First-principles data

Calculations on the ligand transfer F* + AlCl(CH3)2 → CH3* + AlFCl(CH3), which hands CH3 to the added Zn atom (originally bonded to 5 F) on ZnF2(110) carrying one additional ZnF2 formula unit (1.65 nm² cell) with r2SCAN+rVV10 (remark: a surface atom is also pulled from its site) yield a zero-point correction to the reaction energy (from the separated reactants to the separated products) of 0.01 eV.
With r2SCAN+rVV10, we obtain for the reaction Br* + H* → HBr(g) (recombinative desorption) at facing atoms of two dimer rows (Ge-Br and Ge-H) on 2×1-reconstructed Ge(001), otherwise H-terminated (2.56 nm² cell) (remark: its electronic state is in doubt) a zero-point correction to the reaction energy (to the separated products) of -0.06 eV.
Calculations on the etch step *GaBr + HBr(g) → *GaBr-Br + H (on 1 N), where Br is shared with Ga (HBr splitting its H-Br bond; once the site has reacted with 1 HBr) on pristine GaN(10-10) (0.99 nm² cell) with r2SCAN+rVV10 (remark: other bonds change too; the product isn't quite the equation's) yield a zero-point correction to the reaction energy (from the separated reactants to the product) of 0.16 eV.
Calculations on the reaction Cl* + H* → HCl(g) (recombinative desorption) at two neighbouring top atoms (Ge-Cl and Sn-H) on H/Ge(111) surface, H-covered everywhere but the reaction site (1.25 nm² cell) with r2SCAN+rVV10 yield a zero-point correction to the reaction energy (to the separated products) of -0.04 eV.
With r2SCAN+rVV10, we obtain for the etch step (*Si)SiF3 + F2(g) → *SiF + SiF4(g) (F2 breaking the last Si-Si back bond; once the site has reacted with 2 HF) on hydrogen-terminated silicon (110) with one Si-H bond per top-layer atom (1.25 nm² cell) (remark: may include the relief of strain in an etched pit) a zero-point correction to the reaction energy (from the separated reactants to the separated products) of 0.06 eV.
Calculations on the ligand transfer F* + HCl → Cl* + HF, which hands Cl to the added Ga atom (originally bonded to 6 F) on GaF3(01-12) carrying one additional GaF3 formula unit (2.01 nm² cell) with r2SCAN+rVV10 (remark: a surface atom is also pulled from its site; the product has a lower form) yield a zero-point correction to the reaction energy (from the separated reactants to the separated products) of 0.01 eV.
With r2SCAN+rVV10, we obtain for the reaction Cl* + AlMe2* → AlMe2Cl (ligand's removal by a reducing agent's fragment; following AlMe2Cl → AlMe2* + Cl*; the grafted Al is bonded to four Ta of the surface) on pristine Ta(110) surface (1.23 nm² cell) (remark: the starting surface has a lower form) a zero-point correction to the reaction energy (to the separated products) of -0.01 eV.
Calculations on the reaction O-WCl5* + H → O-WCl4* + HCl (ligand's removal by a hydrogen atom; following O-H* + WCl6 → O-WCl5* + HCl; the grafted W is bonded to one O of the surface) on α-cristobalite SiO2(101) with 4.9 single silanols per nm² (1.63 nm² cell) with r2SCAN+rVV10 yield a zero-point correction to the reaction energy (from the separated reactants to the separated products) of 0.14 eV.
Calculations on the ligand transfer F* + SiCl2(CH3)2 → Cl* + SiFCl(CH3)2, which hands Cl to a top Sc atom (originally bonded to 6 F) on six-coordinated surface site of ScF3(100) (1.62 nm² cell) with r2SCAN+rVV10 (remark: other bonds change too) yield a zero-point correction to the reaction energy (from the separated reactants to the separated products) of 0.02 eV.
Calculations on the etch step COF2(g) → COF (on 1 O and 2 Sr) + F (on 3 Sr and 1 Ti), with the surface's Ti-O, Sr-O and Sr-O parted (COF2 breaking its C-F bond) on clean SrO-terminated (001) surface of tetragonal SrTiO3 (1.21 nm² cell) with r2SCAN+rVV10 yield a zero-point correction to the reaction energy (from the separated reactants to the product) of 0.03 eV.
Calculations on the reaction Cl* + SiH3* → SiH3Cl (ligand's removal by a reducing agent's fragment; following SiH3Cl → SiH3* + Cl*; the grafted Si is bonded to three W of the surface) on bare W(110) (1.13 nm² cell) with r2SCAN+rVV10 yield a zero-point correction to the reaction energy (to the separated products) of 0.03 eV.
Calculations on the reaction Ti-O + NH3 → Ti-NH2 + H-O of one molecule with one Ti-O bond in amorphous TiSi2O6 (at one 1.82 Å bond picked for a low transition state, with the attacked Ti bonded to 4 O, and the leaving O to 2 Ti at an angle of 131° to the bond) with r2SCAN+rVV10 (remark: a learned potential made the glass; other bonds change too) yield a zero-point correction to the reaction energy (from the free gas and the empty glass) of 0.06 eV.